Task: estimate the r2SCAN+rVV10 result for a full inhibitor layer of butanal (bound by butanal → C4H8O*) on amorphous Al₂O₃ surface with an OH density of 7.2 nm⁻² (grafting density 4.5 molecules/nm², 1.11 nm² simulation cell) (remark: one patch of a glass that a learned potential made; some protons have moved; the slab has a lower form; this layer may not form).
Answer: average C-O distance in the surface bonds 1.47 Å, average O-Al distance in the surface bonds 1.79 Å, average C-Al distance in the surface bonds 2.39 Å, average Bader partial charge of the largest surface-bound fragment of a molecule -0.11 e and inhibitor-induced change in the dipole moment of the cell, relative to the uninhibited surface, positive if its positive end points away from the surface 0.32 e Å

Q: What does r2SCAN+rVV10 give for an inhibitor layer of benzaldehyde (bound by benzaldehyde + H* → C7H7O*) on amorphous SiO₂ surface with an OH density of 4.1 nm⁻² (grafting density 0.7 molecules/nm², 1.45 nm² simulation cell) (remark: one patch of a glass that a learned potential made; the slab has a lower form; this layer may not form)?
A: The average C-O distance in the surface bonds is 1.42 Å, the average Bader partial charge of the largest surface-bound fragment of a molecule is 0.64 e and the inhibitor-induced change in the dipole moment of the cell, relative to the uninhibited surface, positive if its positive end points away from the surface is 0.05 e Å.

Q: What does r2SCAN+rVV10 give for a full inhibitor layer of 3-hexyne (bound by hexyne + H* → C6H11*) on amorphous HfO₂ surface with an OH density of 6.7 nm⁻² (grafting density 2.5 molecules/nm², 1.19 nm² simulation cell) (remark: one patch of a glass that a learned potential made; this layer may not form)?
A: The average C-O distance in the surface bonds is 1.35 Å, the average Bader partial charge of the largest surface-bound fragment of a molecule is 0.60 e and the inhibitor-induced change in the dipole moment of the cell, relative to the uninhibited surface, positive if its positive end points away from the surface is 0.13 e Å.

Q: What does r2SCAN+rVV10 give for an inhibitor layer of 3-hexyne (bound by hexyne + H* → C6H11*) on W native oxide, modeled as a-WO₃ with 4.1 OH/nm² (grafting density 0.7 molecules/nm², 1.46 nm² simulation cell) (remark: one patch of a glass that a learned potential made)?
A: The average C-O distance in the surface bonds is 1.39 Å, the average Bader partial charge of the largest surface-bound fragment of a molecule is 0.73 e and the inhibitor-induced change in the dipole moment of the cell, relative to the uninhibited surface, positive if its positive end points away from the surface is 0.21 e Å.